Calculated properties

With r2SCAN, we obtain for N in the symmetric tilt Σ3(111)/[1-10] GB of fcc Rh (on a Rh site at a distance of 3.3 Å from the grain boundary plane, 1 solute atom per 0.75 nm² of boundary) (remark: this method missed its lab check; the solute relaxes over 1 Å off that site) an energy change on moving the solute from an interstitial site in bulk Rh to the segregation site of 0.82 eV.
With r2SCAN, we obtain for B at the Rh/TaN coincidence phase boundary, (111) plane of Rh against the N-terminated (0001) plane of WC-type TaN (lowest-energy interstitial site, 1 solute per 1.00 nm², 16:13 surface-cell coincidence, twist 13.9°, TaN strain 1.5% and 1.5%) (remark: not checked against measurements; an idealized interface, with no sites tried inside the TaN) an energy change on moving the solute from an interstitial site in bulk Rh to the segregation site of -0.24 eV.
Calculations on H at the coincidence boundary between Rh (111) and hexagonal wurtzite AlN (000-1) terminated by N (1 solute per 0.75 nm², 4:3 surface unit cell match, twist angle 30°, AlN strain -0.1% and -0.1%) with PBEsol (remark: not checked against measurements; an idealized interface, with no sites tried inside the AlN) yield a segregation energy from interstitial solution in bulk rhodium to the energetically most favourable site (negative if bound) of 0.16 eV.